Q: What does SevenNet-0 (machine-learned potential) give for Y3PtCd2 [P-3m1]?
A: The lowest optical phonon at the zone centre (negative if imaginary) is -35.56 cm⁻¹.

Task: estimate the LDA result for CoNi<sub>7</sub> [P-6m2].
Answer: lowest optical phonon at the zone centre (negative if imaginary) 144.2 cm⁻¹

Q: What does PBEsol give for AlBN2 [P3m1] (+0.75% biaxial strain in the (0001) plane)?
A: The lowest optical phonon at the zone centre (negative if imaginary) is 301.9 cm⁻¹, the mean electronic relative permittivity is 4.939, the long-wavelength refractive index (mean over directions) is 2.222 and the birefringence (extraordinary less ordinary index) is -0.013.

Q: What does MACE-MPA-0 (machine-learned potential) give for Fe<sub>5</sub>Al<sub>4</sub>Ge [P4/mmm]?
A: The lowest optical phonon at the zone centre (negative if imaginary) is 99.39 cm⁻¹.